Compound  Symmetry  Functional  Atomisation energy per atom calculated with diffusion QMC [eV/atom]  experimental value
Ba₂BeN₂  C2/m, #12  diffusion Monte Carlo on cohesion (with LDA's fixed nodes)  4.15  -
silicon tetrafluoride  I-43m, #217  diffusion Monte Carlo on cohesion (with LDA's fixed nodes)  5.11  -
Si₂CNF  P3m1, #156  diffusion Monte Carlo on cohesion (with LDA's fixed nodes)  5.85  -
MgBe₈P₆  P2₁/m, #11  diffusion Monte Carlo on cohesion (with LDA's fixed nodes)  3.60  -
lithium iodide  Fm-3m, #225  diffusion Monte Carlo on cohesion (with LDA's fixed nodes)  2.89  cohesive energy 130 kcal/mol (heat of vaporization)
Sr₄CaO₅  I4/m, #87  diffusion Monte Carlo on cohesion (with LDA's fixed nodes)  5.27  -
strontium bromide  P4₂/mnm, #136  diffusion Monte Carlo on cohesion (with LDA's fixed nodes)  3.92  SrBr2 (P4/n): cohesive energy 263.6 kcal/mol
Ba₂CaMoO₆  Fm-3m, #225  diffusion Monte Carlo on cohesion (with LDA's fixed nodes)  5.58  -
K₃SiTe₃  C2/m, #12  diffusion Monte Carlo on cohesion (with LDA's fixed nodes)  3.10  -
KNaBaMgI₆  Cc, #9  diffusion Monte Carlo on cohesion (with LDA's fixed nodes)  2.98  -
Ba₂OTe  P4/nmm, #129  diffusion Monte Carlo on cohesion (with LDA's fixed nodes)  4.69  -
Ca3AsP  Ibca  diffusion Monte Carlo on cohesion (with LDA's fixed nodes)  3.58  -